First-principles data

NiAs-type TiAs [P63/mmc]; r2SCAN+rVV10; E_form -1.07 eV atom⁻¹